Formula	Space group	System	Theory	Theoretical band gap [eV]
orthorhombic SiS2	Ibam	+5.4% shear strain between [100] and [010]	TM	2.86
Hf4SnPbAs6	I-42m	biaxially strained by +1.6% in the (100) plane, cell otherwise fixed	HSE06	0.00